Computed values

gaseous B(OiPr)2⁻, singlet, anion of: diisopropoxoboron by ωB97X-D3(BJ) => central atom–ligand distance d(B–O) 1.416 Å, O–B–O valence angle 105 °
first transition state in the aqueous cleavage of the B-O bond of B(OH)2-OSi(OH)3 (a cluster model of borosilicate glass) by water (helped by H2PO4⁻), 3 further explicit waters, etchant at 1 mol/L, associative path; at this point: B-O forms by B3LYP-D4/C-PCM => length of the B–O bond to the leaving group 1.391 Å, imag. freq. (abs. value) 241 cm⁻¹, length of the forming B–O bond 1.969 Å, ∠(forming bond, bond to LG) 99 °
gas-phase ligand exchange Pt(acac)2 + BH3 → PtH(acac) + BH2OC(CH3)(CHC(CH3)(O)), acac: acetylacetonate by ωB97X-D3(BJ) => interatomic distance R(B-O) of the newly created bond in the second product 1.53 Å, Mayer bond order of the new B-O bond in the second product 1.58, Hirshfeld charge at the B center of the second product 0.06 e
gaseous B(O)Me, name: methyloxoboron by ωB97X-D3(BJ) => B–O interatomic distance 1.206 Å, B–C interatomic distance 1.538 Å, C–B–O angle 180 °